Simulation summary

We ran r²SCAN+rVV10 on monoclinic BaPtP2O7 [C2/c] and found that its shear modulus is 21 GPa and its E-modulus is 53 GPa.
We ran r²SCAN+rVV10 on hexagonal Cu3Ta7O19 [P63/m] and found that its shear modulus is 48 GPa and its E-modulus is 133 GPa.
We ran r²SCAN on ScTi2VN2 [Amm2] and found that its shear modulus is 119 GPa and its E-modulus is 296 GPa.
We ran r²SCAN on trigonal Na3Ba2N [P-3m1] and found that its shear modulus is 4 GPa and its E-modulus is 12 GPa.
When rhombohedral LaBiFe2O6 [R3] is calculated with r²SCAN+U, the shear modulus is 71 GPa and the E-modulus is 183 GPa.
We ran r²SCAN on La5Ru4P4O6 [I4/mmm] and found that its shear modulus is 46 GPa and its E-modulus is 117 GPa.
We ran r²SCAN on orthorhombic CaGe [Cmcm] and found that its shear modulus is 38 GPa and its E-modulus is 92 GPa.
We ran r²SCAN on hexagonal WSi [P-6m2] and found that its shear modulus is 122 GPa and its E-modulus is 311 GPa.
We ran r²SCAN+rVV10 on monoclinic BiCd2SbI4 [P2/m] and found that its shear modulus is 10 GPa and its E-modulus is 25 GPa.
We ran r²SCAN on monoclinic NaCu3Hf2O6 [C2/m] and found that its shear modulus is 40 GPa and its E-modulus is 107 GPa.
When Mg4InGa3Sb4Se4 [Pm] is calculated with r²SCAN+rVV10, the shear modulus is 22 GPa and the E-modulus is 57 GPa.
When rhombohedral InMoO3 [R-3] is calculated with r²SCAN+U, the shear modulus is 62 GPa and the E-modulus is 169 GPa.